Calculated properties

baddeleyite-type HfO₂, scandium–magnesium complex (Sc_Hf–Mg_Hf), charge 0, spin 1/2, about C1 symmetry, nucleus: O with 1 O at 1.33 Å, 1 Sc at 2.28 Å, 1 Hf at 2.30 Å and 1 Mg at 2.44 Å, with the most spin | r2SCAN on HSE06 geometries | net unpaired spin inside the atomic Voronoi polyhedron 0.397 electrons